We ran DFT-PBEsol on AgInSb (Fmmm) and found that its a-axis length is 5.588 Å, its unit-cell edge length b is 9.704 Å, its cell length c is 10.13 Å, its density ρ is 8.332 g/cm^3 and its mean nearest-neighbor separation is 2.935 Å.